Ga2B3N5 (No. 8), neutral Va_N defect (site 5 of 5), 30 atoms per supercell, pure elements as reference; PET-OMat-S (machine-learned potential); defect formation enthalpy ΔHf 3.66 eV
HfTi2SnS8 (P3m1), neutral S vacancy (site 6 of 8), 36-atom cell, from the pure elements; r2SCAN+D3(BJ) (remark: doubtful: it includes the strain energy of another functional's geometry); defect formation enthalpy ΔHf 1.87 eV
ScGaO3 (No. 146), neutral Ga_i defect, 40 atoms per supercell, pure elements as reference; r2SCAN+rVV10; defect formation enthalpy ΔHf 3.61 eV
Ti2RhSi2 (No. 127), neutral Si_Rh defect, 30 atoms per supercell, pure elements as reference; DFT (PBEsol); defect formation enthalpy ΔHf 2.32 eV
FrAgF5 (No. 12), neutral Cu_i defect, 28 atoms per supercell, pure elements as reference; DFT (r2SCAN) (remark: doubtful); defect formation enthalpy ΔHf -1.98 eV
ScZn3GaO6 (No. 160), neutral Va_O defect (site 3 of 6), 33 atoms per supercell, pure elements as reference; DFT (r2SCAN); defect formation enthalpy ΔHf 4.60 eV
PtPd3Se8 (No. 12), neutral Se_i defect, 36 atoms per supercell, pure elements as reference; rVV10 (remark: doubtful: the cell, or its vacuum, may be too small for this result); defect formation enthalpy ΔHf 1.68 eV
HfZr3S6Se2 (No. 1), neutral Se_i defect, 24 atoms per supercell, pure elements as reference; MACE-MPA-0+D3(BJ) (machine-learned potential); defect formation enthalpy ΔHf 1.28 eV
PdNi3Ga3Al (No. 146), neutral Ga_Pd defect, 32 atoms per supercell, pure elements as reference; r2SCAN+rVV10; defect formation enthalpy ΔHf 1.44 eV
Ta3Fe (No. 223), neutral Ta_Fe defect, Fe-rich environment, 32 atoms per supercell; rSCAN (remark: doubtful: it includes the strain energy of another functional's geometry); defect formation enthalpy ΔHf 0.38 eV
Nb4InC2O (No. 187), neutral Va_Nb defect (6-fold site), 32 atoms per supercell, pure elements as reference; PET-OMat-S (machine-learned potential); defect formation enthalpy ΔHf 1.15 eV
LuPdSn (No. 157), neutral Va_Pd defect (next to 3 Lu and 6 Sn), 27 atoms per supercell, pure elements as reference; DFT (r2SCAN); defect formation enthalpy ΔHf 1.96 eV
skutterudite LaPt4Ge12, neutral Pt_i defect, 34 atoms per supercell, pure elements as reference; MACE-MPA-0 (machine-learned potential); defect formation enthalpy ΔHf 0.55 eV
Cs2SeCl6 (No. 225), neutral Cs_i defect, 36 atoms per supercell, pure elements as reference; DFT (r2SCAN) (remark: doubtful); defect formation enthalpy ΔHf -0.82 eV
BaMg2PtAu (No. 107), neutral C_i defect, 25 atoms per supercell, pure elements as reference; hybrid DFT (HSE06) (remark: doubtful: it includes the strain energy of another functional's geometry); defect formation enthalpy ΔHf 2.05 eV
Pd5Cu4 (No. 139), neutral Va_Pd defect (next to 6 Cu and 6 Pd), Cu-rich environment, 27 atoms per supercell; BEEF-vdW (remark: doubtful: it includes the strain energy of another functional's geometry); defect formation enthalpy ΔHf 0.64 eV
Cd6HgSe7 (No. 160), neutral Hg_Cd defect (site 3 of 6), 42 atoms per supercell, pure elements as reference; r2SCAN+SOC (remark: doubtful: it includes the strain energy of another functional's geometry); defect formation enthalpy ΔHf 0.99 eV
Hf3TiS2Se6 (No. 156), neutral S_i defect, 48 atoms per supercell, pure elements as reference; DFT (PBEsol) (remark: doubtful: it includes the strain energy of another functional's geometry); defect formation enthalpy ΔHf 2.13 eV
PtAu2Cu4 (No. 139), neutral Cu_i defect, 28 atoms per supercell, pure elements as reference; DFT (PBEsol); defect formation enthalpy ΔHf -0.58 eV
NbMn8Ru3 (No. 156), neutral Ru_Mn defect (site 2 of 4), 36 atoms per supercell, pure elements as reference; AM05 (remark: doubtful: it includes the strain energy of another functional's geometry); defect formation enthalpy ΔHf 0.53 eV
BaPdN (P42/mmc), neutral N vacancy, 24-atom cell, from the pure elements; r2SCAN+SOC (remark: doubtful: it includes the strain energy of another functional's geometry); defect formation enthalpy ΔHf 1.68 eV
PbC2N2S2 (No. 15), neutral Va_N defect, 28 atoms per supercell, pure elements as reference; revTPSS (remark: doubtful: it includes the strain energy of another functional's geometry); defect formation enthalpy ΔHf 2.66 eV
In3GaP2As2 (No. 42), neutral Ga_i defect, 32 atoms per supercell, pure elements as reference; r2SCAN+D4 (remark: doubtful: it includes the strain energy of another functional's geometry); defect formation enthalpy ΔHf 2.90 eV
SrInSn4 (No. 71), neutral Va_Sr defect, 24 atoms per supercell, pure elements as reference; DFT (r2SCAN); defect formation enthalpy ΔHf 2.94 eV